Compound & Theory & Co-F distance in the transition state (breaking bond) [Å] & Magnitude of the transition state's imaginary frequency (rigid slab) [cm-1] & Net Bader charge on the adsorbate in the transition state [e] & Zero-point correction to the forward barrier [eV] \\
\hline
CoH(PF₃)* → CoH* + PF₃* on Co(0001) & rev-vdW-DF2 & 3.43 & 78 & -0.29 & -0.01 \\